Calculations on Te3SeO8 (P-1) with r²SCAN+rVV10 yield a ΔH_f of -1.0 eV atom⁻¹.
Calculations on ordered Fe₅Ga₀.₅Al₂.₅ (I422) with DFT (r2SCAN) yield a ΔH_f of -0.1 eV atom⁻¹.
With DFT (r2SCAN), we obtain for BiCu3Se4 (I-42m) a ΔH_f of -0.2 eV atom⁻¹.
Calculations on CaCu₂O₄ (calcium copper oxide) (I4₁/a) with DFT (r2SCAN) yield a ΔH_f of -1.5 eV atom⁻¹.
Calculations on RhTa3S6 (P6322) with r²SCAN+rVV10 yield a ΔH_f of -1.2 eV atom⁻¹.
With DFT (r2SCAN), we obtain for ordered ZnTe₀.₅Se₀.₅ (R3m) a ΔH_f of -0.7 eV atom⁻¹.
With hybrid DFT (HSE06), we obtain for Sr₆N₃Cl₂F (P3̄m1) a ΔH_f of -1.6 eV atom⁻¹.
Calculations on Sc₃GaO₆ (scandium gallium oxide) (Ia3̄) with DFT (r2SCAN) yield a ΔH_f of -3.4 eV atom⁻¹.